elementary step SiClN(CH3)2* → SiN(CH3)2* + Cl* on the Ni-terminated (100) surface of δ-Ni2Si (axes b < a < c)
functional: RPBE//rev-vdW-DF2
energy barrier for the surface reaction from the adsorbed initial state: 0.25 eV

bond scission of adsorbed CH3C(C)CH2 that gives CH3C(C)CH* and H* on iridium (111)
functional: rev-vdW-DF2
remark: this method missed its lab check
energy barrier for the surface reaction from the adsorbed initial state: 0.68 eV

splitting of chemisorbed Ru(C6H6) into a ruthenium adatom and adsorbed C6H6 on Ru(10-15)
functional: RPBE//rev-vdW-DF2
energy barrier for the surface reaction from the adsorbed initial state: 1.15 eV

the reaction Mo(N(CH3)2)4* → Mo(CH3NCH2)(N(CH3)2)3* + H* on Mo(111)
functional: RPBE//rev-vdW-DF2
energy barrier for the surface reaction from the adsorbed initial state: 0.28 eV
transition-state energy referenced to the vapor-phase reactant: -0.13 eV

Al–F scission on Al/Ni-terminated NiAl(110) (*Al(CH3CH(CH2)CH3)F → *Al(CH3CH(CH2)CH3) + *F)
functional: rev-vdW-DF2
remark: this method missed its lab check; the top lies below the separated reactants or products
energy barrier for the surface reaction from the adsorbed initial state: 0.70 eV

SiFI2* → SiI2* + F* on the Si-terminated C54-TiSi2(111) surface
functional: optB88-vdW//rev-vdW-DF2
remark: the same calculation in rev-vdW-DF2 missed its lab check
energy barrier for the surface reaction from the adsorbed initial state: 0.52 eV

the reaction SiI2CH3* → CH3* + SiI2* on Cu(111)
functional: RPBE//rev-vdW-DF2
remark: the barrier may be too low, as DFT didn't follow the whole path
energy barrier for the surface reaction from the adsorbed initial state: 1.58 eV

the reaction CH3N(CH2)CH2CHN(CH2)CH3* → CH3NCH2CHN(CH2)CH3* + CH2* on Co/Si-terminated CoSi(100)
functional: rev-vdW-DF2
remark: this method missed its lab check
energy barrier for the surface reaction from the adsorbed initial state: 1.12 eV

breakdown of CCCCC already adsorbed on Ni/Si-terminated NiSi(111) into CCCC* and adsorbed C
functional: rev-vdW-DF2
remark: this method missed its lab check; the surface itself rearranges
energy barrier for the surface reaction from the adsorbed initial state: 1.83 eV

bond scission of adsorbed CH3N(CH)CHCH(O)N(CH3)CH3 that gives CH3N(C)CHCH(O)N(CH3)CH3* and H* on cobalt (0001)
functional: r²SCAN+rVV10//rev-vdW-DF2
remark: the same calculation in rev-vdW-DF2 missed its lab check
energy barrier for the surface reaction from the adsorbed initial state: 0.62 eV

CH3CHCH* dissociation to CH2CHCH* + H* on the CoSi2(110) surface exposing both Co and Si
functional: rev-vdW-DF2
remark: this method missed its lab check
energy barrier for the surface reaction from the adsorbed initial state: 0.91 eV

Ir(CH2CHCH2)3(ad) → Ir(CH2CHCH2)2(CH2CHCH)(ad) + H(ad) on Al/Ir-terminated IrAl(110) precovered with CH2CHCH2 at 2.8 × 10¹⁴ cm⁻², supercell area of 1.79 nm²
functional: r²SCAN+rVV10//rev-vdW-DF2
remark: the same calculation in rev-vdW-DF2 missed its lab check on clean surfaces' barriers
energy barrier for the surface reaction from the adsorbed initial state: 0.28 eV
transition-state energy referenced to the vapor-phase reactant: -0.44 eV

CH2NH2* dissociation to CHNH2* + H* on the RhAl(110) surface exposing both Al and Rh
functional: rev-vdW-DF2
remark: this method missed its lab check
energy barrier for the surface reaction from the adsorbed initial state: 0.60 eV

the reaction Ti(CH3CH(CH3)OH)(CH3CH(CH3)O)3(NH2)* → Ti(CH3CH(CH3)O)3(NH2)* + CH3CH(CH3)OH* on N/Ti-terminated TiN(100)
functional: r²SCAN+rVV10//rev-vdW-DF2
remark: the same calculation in rev-vdW-DF2 missed its lab check
energy barrier for the surface reaction from the adsorbed initial state: 0.75 eV

reaction B2* → 2 B* on Al-terminated RuAl(100)
functional: r²SCAN+rVV10//rev-vdW-DF2
remark: the same calculation in rev-vdW-DF2 missed its lab check; the saddle has no imaginary mode on a rigid slab; the top lies below the separated reactants or products
energy barrier for the surface reaction from the adsorbed initial state: 1.43 eV

reaction MoH(NH2)Cp2* → MoHCp2* + NH2* on Mo/N-terminated β-Mo2N(001)
functional: optB88-vdW//rev-vdW-DF2
remark: the same calculation in rev-vdW-DF2 missed its lab check
energy barrier for the surface reaction from the adsorbed initial state: 0.56 eV